[DFT (r2SCAN)] Al2Ba3Sn3 (space group P2_1/m), neutral barium vacancy defect (12-fold site), 32-atom simulation cell, with respect to the elemental phases: E_form = 2.41 eV
[DFT (PBEsol)] Sc3TiFe8 (space group R3m), neutral Sc vacancy (next to 12 Fe, 1 Sc and 3 Ti), 36-atom cell, from the pure elements (remark: doubtful): E_form = 3.73 eV